DFT results

| Compound | Space group | Method | Bulk modulus [GPa] |
|---|---|---|---|
| TiNiGe half-Heusler | - | PET-OMAD-S (machine-learned potential) | 149 |
| HfCuZn₂ | #216 | PET-OMat-S (machine-learned potential) | 113 |
| MgScRhSn | #216 | hybrid DFT (HSE06) | 98 |
| MgTi₂Mo | #123 | DFT-PBEsol | 96 |
| BaAg₂Si₂ | #139 | hybrid DFT (HSE06) | 67 |
| NaCuS | P-6m2 | PET-OMat-S (machine-learned potential) | 52 |
| K₂PbHgCl₆ | #146 | DFT-PBEsol | 27 |
| Hg₃SSe₂ | #119 | Stillinger-Weber (force field) | 57 |
| Zn₂HfO₄ | #65 | PBE0 | 172 |
| Cd₃Hg₂SeTe₄ | #160 | DFT-PBEsol | 43 |
| Nb₆PdRh | #200 | PET-OMAD-S (machine-learned potential) | 180 |
| NaBaAgGeSe4 | I-4 | SevenNet-0 (machine-learned potential) | 29 |